Computed values

α-cristobalite SiO2(101) with OSi(CH3)3 and OH surface densities of 2.4 and 2.4 nm⁻², respectively, band of the antisymmetric Si-C stretch of CH3 bonded to Si (mixed with the rock of CH3 bonded to Si; motion of the slab's own bonds; one mode per cell) at the reacting site before the step O-H* + HfCl4 → O-HfCl3* + HCl, 1.6 nm² cell / rev-vdW-DF2 (remark: not checked against measurements; one of several forms of this termination; less sure, as it couples to atoms that were held) / IR band intensity per simulation cell (electric field along the surface normal): 2.1 km/mol
β-Si3N4(10-10) with 4.5 NH2 and 4.5 NH per nm², band of the Si-N stretch of NH2 bonded to Si (2 modes per cell) at the reacting site before the step N-H* + SiMe3(NMe2) → N-SiMe3* + HNMe2, 1.3 nm² cell / r2SCAN+rVV10 (remark: not checked against measurements) / IR band intensity per simulation cell (electric field along the surface normal): 70 km/mol
Si(001)-(2×1):H surface (termination intact outside the sites involved), band of the C-Si stretch of SiH2 bonded to C and Cl (mixed with the Si-C stretch of C bonded to four Si; one mode per cell) at the reacting site after the step SiH2Cl2(g) → SiH2Cl* + Cl* (at the two atoms of one dimer (bare Si and bare C)), 2.4 nm² cell / PBEsol (remark: not checked against measurements; the product may have lower forms) / IR band intensity per simulation cell (electric field along the surface normal): 58 km/mol